First-principles data

| crystal | symmetry | case | theory | remark | empty surface state depth below E_C [eV] | isotropic surface stress f (tensile positive) [N/m] |
|---|---|---|---|---|---|---|
| (01-12) Bi3Mn2Sb3O14 surface | No. 166 | a half layer of Bi2Sb2 termination above O | r2SCAN+U | - | 1.12 | 1.9 |
| SiO2 | P6222 | (10-11) surface, ending in O over Si | r2SCAN | - | 0.48 | 2.2 |
| Ba3Sc4O9 | R-3 | (0001) surface, ending in Sc over 3 O | r2SCAN | - | 2.49 | -2.7 |
| (010) ZnSeO3 surface | No. 61 | O termination above Se | r2SCAN | - | 0.29 | 1.4 |
| (10-1) Mg3VO4 surface | No. 13 | Mg3VO4 termination above Mg3VO4 | r2SCAN+U | - | 1.35 | 3.1 |
| (100) Ca3Ge2P4 surface | No. 14 | Ca (out of CaGe) termination above a half layer of P, Ge, 2 Ca, Ge (out of CaGe) and P | r2SCAN | - | 0.56 | 0.0 |
| (001) Ga2SbP surface | No. 122 | a half layer of Ga termination above SbP | r2SCAN | - | 0.44 | 0.2 |
| (010) Li2CoGeS4 surface | No. 7 | LiCoS2 termination above S | r2SCAN | - | 0.14 | 0.2 |
| (100) LiCaSb surface | No. 62 | Ca termination above Li | r2SCAN | - | 0.24 | 0.0 |
| (101) Sr3Fe2O5 surface | No. 71 | a half layer of Sr termination above Sr and O | r2SCAN+U | - | 0.72 | 0.0 |
| (102) Pb2As3O6Br surface | No. 11 | Pb termination above O | r2SCAN | - | 1.49 | 0.2 |
| (010) MgSiP2 surface | No. 33 | P termination above MgSi | r2SCAN | - | 0.31 | 0.4 |
| (001) NaDyNiWO6 surface | No. 4 | a half layer of Na2O2 termination above 2 O | r2SCAN+U | 4f levels left out | 0.23 | 1.5 |
| (110) Ca4PNSe surface | No. 63 | a half layer of Ca termination above Ca | r2SCAN | - | 0.29 | 0.6 |
| (101) Bi3O2Se3 surface | No. 139 | Bi termination above O, Se and Bi | r2SCAN+rVV10 | - | 0.41 | 0.5 |
| NiTa2O6 | P42/mnm | (001) surface, ending in half a plane of NiO2 over TaO2 | r2SCAN+U | - | 0.30 | -0.1 |
| (110) MgP2O6 surface | No. 15 | O termination above MgO | r2SCAN | - | 0.35 | 1.8 |
| Ca5Sn2As6 | Pbam | (110) surface, ending in Ca over As, Ca and SnAs2 | r2SCAN+rVV10 | - | 0.24 | -0.6 |
| (10-12) Cs6K3AlSb4 surface | No. 194 | a half layer of Cs termination above Sb, 2 K, Cs, 2 Cs, K, Al, 2 Cs, 2 Sb and 2 Sb | r2SCAN+rVV10 | - | 0.26 | 0.2 |
| (10-10) BiCoSeO6 surface | No. 163 | Co (out of CoSe) termination above a half layer of O, a half layer of O, Se (out of CoSe) and Bi2O4 | r2SCAN+U | - | 0.38 | 0.9 |
| Ba3AsN | C2/m | (110) surface, ending in BaAs over 2 Ba | r2SCAN+rVV10 | - | 0.30 | 0.0 |
| (001) distorted infinite-layer CaFeO2 surface | - | Ca termination above 2 O | r2SCAN+U | - | 0.68 | -0.9 |
| Ca4P2O | I4/mmm | (103) surface, ending in half a plane of Ca over P | r2SCAN | - | 0.57 | -0.1 |
| (001) Ba5Ti2N6 surface | No. 2 | Ba termination above Ba and BaN | r2SCAN | The ionisation energy lies outside the usual range, so it may be wrong | 1.39 | 1.8 |
| (110) Ca3SiO surface | No. 74 | a half layer of CaSi termination above Ca | r2SCAN | - | 0.24 | 0.3 |
| PbZr3O7 | P21/m | (101) surface, ending in O over PbZr | r2SCAN | - | 0.37 | 2.0 |
| (010) InP4N7 surface | No. 31 | In (out of InP2) termination above 2 N, 2 P (out of InP2) and 3 N | r2SCAN | - | 0.96 | -1.3 |
| (011) Cs(NH3)OH surface | No. 14 | H termination above 2 H (out of 3 H), H (out of 3 H) and NO | r2SCAN+rVV10 | - | 0.97 | 0.2 |
| Ba2LaMoO6 | C2/m | (001) surface, ending in half a plane of La over O | r2SCAN+U | The ionisation energy lies outside the usual range, so it may be wrong | 0.30 | 0.6 |
| (010) Ba2MnO3 surface | No. 15 | a half layer of Mn4O2 termination above 2 O | r2SCAN+U | - | 1.13 | 0.8 |
| (10-11) Sr3GaRhO6 surface | No. 167 | a half layer of Rh termination above O | r2SCAN | - | 2.48 | -0.5 |
| CuPN2 | I-42d | (110) surface, ending in N over CuP | r2SCAN | - | 0.74 | 1.2 |